Simulation summary

[r2SCAN+rVV10] an α-In2Se3-type monolayer of In2Se3, in a form with sixfold metals and the middle anion moved along a lattice vector, on its own relaxed lattice (remark: not checked against measurements): energy relative to the polar phase = -14.39 meV per 5-atom cell